At the one-shot HSE06 on r2SCAN+rVV10 orbitals and geometries level, a slab model of the orthorhombic Pca21 Hf0.5Zr0.5O2 (110) surface (free-standing, 8 cation layers) (polar axis c, Hf and Zr in alternate planes, with 1 × (O added as a peroxide) on each face per 37 Å² cell) (remark: not checked against measurements; the k-mesh can miss a band edge) shows an electron affinity from the bulk CBM, averaged over both surfaces of 2.32 eV.